Simulation summary

Calculations on paulmooreite (As2O5Pb2) with r²SCAN yield a rms displacement along one axis at 0 K (Pb) of 0.037 Å, a rms displacement along one axis at 0 K (As) of 0.042 Å and a rms displacement along one axis at 0 K (O) of 0.066 Å.
With r²SCAN, we obtain for ZrIn2 (I41/amd) a rms displacement along one axis at 0 K (Zr) of 0.038 Å and a rms displacement along one axis at 0 K (In) of 0.038 Å.
Calculations on SrAgP (P63/mmc) with r²SCAN yield a rms displacement along one axis at 0 K (Sr) of 0.044 Å, a rms displacement along one axis at 0 K (Ag) of 0.043 Å and a rms displacement along one axis at 0 K (P) of 0.054 Å.
With r2SCAN+rVV10, we obtain for MgAl2Te4 (I-42m) a rms displacement along one axis at 0 K (Mg) of 0.062 Å, a rms displacement along one axis at 0 K (Al) of 0.055 Å and a rms displacement along one axis at 0 K (Te) of 0.042 Å.
With r²SCAN, we obtain for MgO9Zr4 (C2/m, no. 12) a rms displacement along one axis at 0 K (Mg) of 0.053 Å, a rms displacement along one axis at 0 K (Zr) of 0.032 Å and a rms displacement along one axis at 0 K (O) of 0.053 Å.
Calculations on Ba3InIrO9Ru (P63mc, no. 186) with r²SCAN yield a rms displacement along one axis at 0 K (Ba) of 0.037 Å, a rms displacement along one axis at 0 K (In) of 0.030 Å, a rms displacement along one axis at 0 K (Ru) of 0.030 Å, a rms displacement along one axis at 0 K (Ir) of 0.026 Å and a rms displacement along one axis at 0 K (O) of 0.063 Å.
Calculations on Ca2MgN4Np (I4/mmm, no. 139) with r²SCAN yield a rms displacement along one axis at 0 K (Ca) of 0.042 Å, a rms displacement along one axis at 0 K (Mg) of 0.063 Å, a rms displacement along one axis at 0 K (Np) of 0.025 Å and a rms displacement along one axis at 0 K (N) of 0.058 Å.
Calculations on Bi2SSe2 (R3m, no. 160) with r2SCAN+rVV10 yield a rms displacement along one axis at 0 K (Bi) of 0.037 Å, a rms displacement along one axis at 0 K (Se) of 0.044 Å and a rms displacement along one axis at 0 K (S) of 0.056 Å.
With r²SCAN, we obtain for Nd2O2Te (I4/mmm) a rms displacement along one axis at 0 K (Nd) of 0.033 Å, a rms displacement along one axis at 0 K (O) of 0.054 Å and a rms displacement along one axis at 0 K (Te) of 0.042 Å.
Calculations on GdLa7O12 (I212121, no. 24) with r²SCAN yield a rms displacement along one axis at 0 K (La) of 0.032 Å, a rms displacement along one axis at 0 K (Gd) of 0.031 Å and a rms displacement along one axis at 0 K (O) of 0.060 Å.
With r2SCAN+rVV10, we obtain for GaLa3MnSe7 (P63, no. 173) a rms displacement along one axis at 0 K (La) of 0.038 Å, a rms displacement along one axis at 0 K (Mn) of 0.051 Å, a rms displacement along one axis at 0 K (Ga) of 0.044 Å and a rms displacement along one axis at 0 K (Se) of 0.043 Å.
With r2SCAN+U, we obtain for BaEr2NiO5 (Immm, no. 71) a rms displacement along one axis at 0 K (Ba) of 0.038 Å, a rms displacement along one axis at 0 K (Er) of 0.029 Å, a rms displacement along one axis at 0 K (Ni) of 0.040 Å and a rms displacement along one axis at 0 K (O) of 0.058 Å.
With r2SCAN+U, we obtain for Tutton's salt Rb2Ni(SO4)2·6H2O a rms displacement along one axis at 0 K (Rb) of 0.057 Å, a rms displacement along one axis at 0 K (Ni) of 0.048 Å, a rms displacement along one axis at 0 K (H) of 0.135 Å, a rms displacement along one axis at 0 K (S) of 0.050 Å and a rms displacement along one axis at 0 K (O) of 0.072 Å.
Calculations on Magnéli phase O9V5 with r2SCAN+U yield a rms displacement along one axis at 0 K (V) of 0.038 Å and a rms displacement along one axis at 0 K (O) of 0.054 Å.
With r²SCAN, we obtain for aluminum hydroxide (P212121, no. 19) a rms displacement along one axis at 0 K (Al) of 0.043 Å, a rms displacement along one axis at 0 K (O) of 0.054 Å and a rms displacement along one axis at 0 K (H) of 0.124 Å.
With r²SCAN, we obtain for CoGa12U4 (Im-3m, no. 229) a rms displacement along one axis at 0 K (U) of 0.028 Å, a rms displacement along one axis at 0 K (Co) of 0.043 Å and a rms displacement along one axis at 0 K (Ga) of 0.043 Å.
Calculations on beta-OPPrZn with r²SCAN yield a rms displacement along one axis at 0 K (Pr) of 0.032 Å, a rms displacement along one axis at 0 K (Zn) of 0.046 Å, a rms displacement along one axis at 0 K (P) of 0.048 Å and a rms displacement along one axis at 0 K (O) of 0.056 Å.
With r²SCAN, we obtain for CrVO4-type thallium(III) phosphate a rms displacement along one axis at 0 K (Tl) of 0.033 Å, a rms displacement along one axis at 0 K (P) of 0.041 Å and a rms displacement along one axis at 0 K (O) of 0.061 Å.
With r²SCAN, we obtain for ClMoNa3O4 (P4/nmm, no. 129) a rms displacement along one axis at 0 K (Na) of 0.068 Å, a rms displacement along one axis at 0 K (Mo) of 0.038 Å, a rms displacement along one axis at 0 K (O) of 0.068 Å and a rms displacement along one axis at 0 K (Cl) of 0.060 Å.
Calculations on Ca5ClCr3O12 (P63, no. 173) with r2SCAN+U yield a rms displacement along one axis at 0 K (Ca) of 0.052 Å, a rms displacement along one axis at 0 K (Cr) of 0.042 Å, a rms displacement along one axis at 0 K (Cl) of 0.062 Å and a rms displacement along one axis at 0 K (O) of 0.064 Å.
With r2SCAN+U, we obtain for CrO6Sc3 (R-3, no. 148) a rms displacement along one axis at 0 K (Sc) of 0.039 Å, a rms displacement along one axis at 0 K (Cr) of 0.035 Å and a rms displacement along one axis at 0 K (O) of 0.052 Å.
With r²SCAN, we obtain for Sr3Pd2O6 (C2/c) a rms displacement along one axis at 0 K (Sr) of 0.039 Å, a rms displacement along one axis at 0 K (Pd) of 0.031 Å and a rms displacement along one axis at 0 K (O) of 0.056 Å.
With r²SCAN, we obtain for InF2 (C2/m) a rms displacement along one axis at 0 K (In) of 0.042 Å and a rms displacement along one axis at 0 K (F) of 0.066 Å.
Calculations on Ruddlesden–Popper NaO4PrTi with r²SCAN yield a rms displacement along one axis at 0 K (Na) of 0.075 Å, a rms displacement along one axis at 0 K (Pr) of 0.032 Å, a rms displacement along one axis at 0 K (Ti) of 0.038 Å and a rms displacement along one axis at 0 K (O) of 0.061 Å.
With r²SCAN, we obtain for M-LiO8Ta3 a rms displacement along one axis at 0 K (Li) of 0.100 Å, a rms displacement along one axis at 0 K (Ta) of 0.028 Å and a rms displacement along one axis at 0 K (O) of 0.054 Å.
Calculations on KBS2O8 (P4/ncc) with r²SCAN yield a rms displacement along one axis at 0 K (K) of 0.064 Å, a rms displacement along one axis at 0 K (B) of 0.055 Å, a rms displacement along one axis at 0 K (S) of 0.044 Å and a rms displacement along one axis at 0 K (O) of 0.062 Å.
With r²SCAN, we obtain for B2BaO6Zn2 (P212121, no. 19) a rms displacement along one axis at 0 K (Ba) of 0.041 Å, a rms displacement along one axis at 0 K (Zn) of 0.045 Å, a rms displacement along one axis at 0 K (B) of 0.055 Å and a rms displacement along one axis at 0 K (O) of 0.063 Å.
Calculations on CaSb2Te4 (R-3m, no. 166) with r2SCAN+rVV10 yield a rms displacement along one axis at 0 K (Ca) of 0.054 Å, a rms displacement along one axis at 0 K (Sb) of 0.044 Å and a rms displacement along one axis at 0 K (Te) of 0.041 Å.
With r2SCAN+rVV10, we obtain for ordered Mg0.5Zn0.5Se (Pmc21, no. 26) a rms displacement along one axis at 0 K (Mg) of 0.060 Å, a rms displacement along one axis at 0 K (Zn) of 0.050 Å and a rms displacement along one axis at 0 K (Se) of 0.045 Å.
Calculations on stannite-type Cu2GeMnTe4 with r2SCAN+rVV10 yield a rms displacement along one axis at 0 K (Cu) of 0.053 Å, a rms displacement along one axis at 0 K (Mn) of 0.052 Å, a rms displacement along one axis at 0 K (Ge) of 0.043 Å and a rms displacement along one axis at 0 K (Te) of 0.040 Å.
Calculations on magnesium tin nitride (I-42d, no. 122) with r²SCAN yield a rms displacement along one axis at 0 K (Mg) of 0.050 Å, a rms displacement along one axis at 0 K (Sn) of 0.032 Å and a rms displacement along one axis at 0 K (N) of 0.052 Å.
With r2SCAN+U, we obtain for BaTb2NiO5 (Immm) a rms displacement along one axis at 0 K (Ba) of 0.039 Å, a rms displacement along one axis at 0 K (Tb) of 0.029 Å, a rms displacement along one axis at 0 K (Ni) of 0.040 Å and a rms displacement along one axis at 0 K (O) of 0.059 Å.